DFT results

Within r2SCAN+rVV10, C9H9CuIN3 (space group P-1) is found to have a second-order elastic constant C44 of 8.5 GPa, a second-order elastic constant C55 of 5.5 GPa, a second-order elastic constant C66 of 4.7 GPa, a second-order elastic constant C14 of 1.4 GPa, a second-order elastic constant C15 of -0.3 GPa and a second-order elastic constant C16 of 1.6 GPa.

Within r2SCAN+rVV10, K4Y3SbSe8 (space group R-3m) is found to have a principal component of the electric field gradient at the yttrium site of 1.40 ×10²¹ V/m², an Y-site field-gradient asymmetry parameter of 0.25, a principal component of the electric field gradient at the antimony site of -2.53 ×10²¹ V/m², a Sb-site field-gradient asymmetry parameter of 0.00, a Sb quadrupolar coupling magnitude of 33.2 MHz and a maximum antimony nuclear quadrupole resonance (NQR) frequency of 9.96 MHz.